| crystal | symmetry | functional | result |
|---|---|---|---|
| monoclinic La2In3Al2 | C2/m | DFT-r2SCAN | elastic stiffness C44 39.1 GPa; elastic stiffness C55 30.2 GPa; elastic stiffness C66 52.4 GPa; elastic stiffness C15 -4.1 GPa; elastic stiffness C25 -9.4 GPa; elastic stiffness C35 -0.6 GPa |
| cubic Eu3AsBr3 | Pm-3m | r²SCAN+rVV10 | calculated VBM–CBM gap 0.00 eV |
| Pt5InTe | P4/mmm | DFT-r2SCAN | density of states at the Fermi level 0.44 per eV per atom |
| tetragonal Hf2Cu2Ga | P4/mbm | DFT-r2SCAN | absorption cross section per unit volume of a small sphere in water from 400 to 700 nm 17 μm²/μm³; absorption cross section per unit volume of a small sphere in water from 700 to 1350 nm 5.0 μm²/μm³ |